Calculated properties

At the optB88-vdW//rev-vdW-DF2 level, H elimination from adsorbed CH2CHCH2 to adsorbed CH2CHCH on Si-terminated RhSi(011) (MnP-type, lattice axes b < a < c) carrying 6.3 Cl/nm² (cell cross-section 1.58 nm^2) (remark: the same calculation in rev-vdW-DF2 missed its lab check on clean surfaces' barriers; the barrier may be too low, as DFT didn't follow the whole path) shows an activation barrier from the adsorbed reactant of 1.15 eV, a reverse activation barrier from the separately adsorbed products of 1.16 eV and an energy of the transition state less that on the clean surface, both relative to the gas of 0.82 eV. At the r2SCAN+rVV10//rev-vdW-DF2 level, the reaction Al(CH3CH(CH2)CH3)(hfac)* → Al(CH3CH(CH2)CH3)* + hfac* on Al/Cu-terminated θ-CuAl2(101) (hfac: hexafluoroacetylacetonate) (remark: the same calculation in rev-vdW-DF2 missed its lab check; the saddle has no imaginary mode on a rigid slab) shows an activation barrier from the adsorbed reactant of 1.40 eV. At the RPBE//rev-vdW-DF2 level, the reaction ZrCpCl* → Zr(Cp)* + Cl* on Si-terminated ZrSi2(021) (axes c < a < b) shows an activation barrier from the adsorbed reactant of 0.46 eV. According to r2SCAN+rVV10//rev-vdW-DF2, CH3CH(CH3)OH* → CH3CH(CH2)OH* + H* on Cp-precovered Mo(110) (2.3 Cp/nm²) (cell cross-section 1.75 nm^2) (remark: the same calculation in rev-vdW-DF2 missed its lab check on clean surfaces' barriers) has an activation barrier from the adsorbed reactant of 0.77 eV. At the rev-vdW-DF2 level, the decomposition of surface-bound H2O to surface-bound OH and H on Ir(111) with 7.8 coadsorbed CO per nm² (cell cross-section 1.03 nm^2) (remark: this method missed its lab check on clean surfaces' barriers; the layer rearranges into a higher form than its reference, and a lower one may exist) shows an activation barrier from the adsorbed reactant of 0.87 eV, a reverse activation barrier from the separately adsorbed products of 0.51 eV and an energy of the transition state relative to the gas-phase reactant of 0.58 eV. According to optB88-vdW//rev-vdW-DF2, the reaction Ir(CH3C(O)CHC(CH2)O)(acac)* → Ir(acac)* + CH3C(O)CHC(CH2)O* on Si-terminated IrSi(011) (axes b < a < c) (acac: acetylacetonate) (remark: the same calculation in rev-vdW-DF2 missed its lab check; the barrier may be far too high, as the path may not begin at the reactant's lowest pose) has an activation barrier from the adsorbed reactant of 0.79 eV. According to optB88-vdW//rev-vdW-DF2, the reaction CH2CH* → CH2* + CH* on Co/Si-terminated CoSi2(110) (remark: the same calculation in rev-vdW-DF2 missed its lab check) has an activation barrier from the adsorbed reactant of 1.14 eV. At the r2SCAN+rVV10//rev-vdW-DF2 level, the loss of one I atom from adsorbed SiCl3I to the Si/Ti-terminated Ti5Si3(0001) surface, leaving SiCl3* and I* (remark: the same calculation in rev-vdW-DF2 missed its lab check; run without spin, with rev-vdW-DF2's change with spin added; the program warned about an electronic state; it probably has a faster way to split) shows an activation barrier from the adsorbed reactant of 0.30 eV and an energy of the transition state relative to the gas-phase reactant of -2.28 eV. According to optB88-vdW//rev-vdW-DF2, the reaction SiH3N(CH3)2* → N(CH3)2* + SiH3* on Si-terminated C54-TiSi2(111) precovered with 5.9 I per nm² (cell cross-section 1.36 nm^2) (remark: the same calculation in rev-vdW-DF2 missed its lab check on clean surfaces' barriers; an adsorbed state may be short-lived; the layer has a lower arrangement that the search missed; the surface itself rearranges) has an activation barrier from the adsorbed reactant of 0.80 eV. At the rev-vdW-DF2 level, the reaction Ru(C6H6)(tmm)* → Ru(C6H6)* + tmm* on Ru(0001) precovered with 10.1 H per nm² (1.59 nm² cell, tmm: trimethylenemethane) (remark: this method missed its lab check on clean surfaces' barriers; the barrier may be too high, as the path starts above the reactants' lowest state; the search may have missed a lower arrangement of the layer; the path may rise further; only an estimate, as no saddle converged) shows an activation barrier from the adsorbed reactant of 0.81 eV. According to r2SCAN+rVV10//rev-vdW-DF2, SiH3N(CH3)2* dissociation into SiH2N(CH3)2* and H* on Si-terminated TaSi2(10-12) with 15.7 preadsorbed F atoms per nm² (cell cross-section 1.53 nm^2) (remark: the same calculation in rev-vdW-DF2 missed its lab check on clean surfaces' barriers; the surface itself rearranges; the layer rearranges into a lower form than its reference; it may split as it lands; the layer has a lower arrangement that the search missed; the barrier may be too high, as the path starts above the reactants' lowest state; counts from the reactant's rearranged layer; the top may be too high, as its layer is in a higher form than the reactant's; the search may have missed a lower arrangement of the layer; may include a further rebuilding of the surface) has an activation barrier from the adsorbed reactant of 0.82 eV. According to r2SCAN+rVV10//rev-vdW-DF2, the decomposition of adsorbed CH2N to adsorbed HCN and adsorbed H on silicon-terminated Mo3Si(110) with 17.7 preadsorbed silicon atoms per square nanometer (cell cross-section 1.35 nm^2) (remark: the same calculation in rev-vdW-DF2 missed its lab check on clean surfaces' barriers; the surface itself rearranges; the layer rearranges into a higher form than its reference, and a lower one may exist; the search may have missed a lower arrangement of the layer) has an activation barrier from the adsorbed reactant of 1.44 eV.